First-principles data

formula & space group & case & functional & magnetization M [Bohr magnetons per atom] \\
\hline
monoclinic Ni$_{5}$Pd$_{2}$Co$_{2}$ & C2/m & (100) slab, 10.2-Å-thick slab & HSE06 hybrid DFT & 1.06 \\
SrFeCoSi2 & - & (100) film, about 12 Å thick & DFT (PBEsol) & 0.14 \\
Ir3Co & I4/mmm & (100) surface, 5.6 Å film & r2SCAN meta-GGA & 0.76 \\
hexagonal InCuGd & P$\bar{6}$2m & (10$\bar{1}$0) slab, 19.2-Å-thick slab & DFT (PBEsol) & 2.42 \\